Q: What does LAK on r2SCAN geometries give for an In atom (bonded to 5 O at 2.01 to 2.48 Å) in amorphous InGaZnO4 of low density (5.24 g/cm³) (defect-free, quenched sample 6) (remark: such values missed their lab check, which had only other elements; a learned potential made the glass)?
A: The quadrupole coupling C_Q of ¹¹⁵In is 379 MHz.